GGA-PBEsol gives Mg26O25 in Pmmm a shear modulus of elasticity of 46 GPa and a Young's modulus of 110 GPa.
r2SCAN+rVV10 predicts that trigonal BaO4Zn3 in #152 has a magnetization M of 0.00 μB per atom.
r²SCAN gives cubic Ag4Ga4HfSc7 in #215 a density ρ of 6.47 g/cm³, a ΔE vs. competing phases of 47 meV atom⁻¹, an atomisation energy per atom of 4.04 eV per atom and an electronic DOS g(EF) of 0.36 per eV per atom.
the study of a defect (r2SCAN+rVV10, against HSE06's band edges) predicts that the hydrogen interstitial (H_{i}) in monoclinic Ag2HgS2SnTe2 in #5 has a mid-gap defect formation energy in the most favourable chemical-potential limit of 0.90 eV.
r²SCAN predicts that a (0001)-oriented rhombohedral C2HfV2 surface in #166 has an E_vac − EF of 4.44 eV.
r²SCAN gives the (100) surface of Y4As3Se in Pm-3m a surface energy per unit area of 0.71 J m-2.
r2SCAN+rVV10 gives a (111)-oriented cubic HgNa2Te surface in #225 an ionization potential (IP) of 4.00 eV.
r²SCAN gives a (110)-oriented cubic AlBeCo2 surface in #225 (spin polarization neglected) an E_vac − EF of 4.82 eV.
r²SCAN gives cubic MgNbRhZn in #216 an enthalpy of formation of -0.28 eV per atom.
r2SCAN+rVV10 gives rhombohedral N4P2Sb in #160 a calculated band-gap energy of 1.51 eV.
r²SCAN gives monoclinic La7O16 in #12 (remark: the magnetic order is undecided) a magnetization M of 0.04 μB per atom.
r2SCAN+rVV10 predicts that P28S5 in Pc has a magnetization M of 0.00 μB per atom.
r²SCAN gives orthorhombic As2KPSi3 in #55 an enthalpy of formation of -0.34 eV per atom.
r2SCAN+rVV10 gives rhombohedral Ba7Cd2Te8 in #166 a compression modulus of 32 GPa.
r²SCAN predicts that tetragonal Au3CuTi4 in #129 has a magnetization M of 0.00 μB per atom.
r2SCAN+rVV10 predicts that layered Li2MnO3 in C2/m has a shear modulus of elasticity of 95 GPa and a Young's modulus of 229 GPa.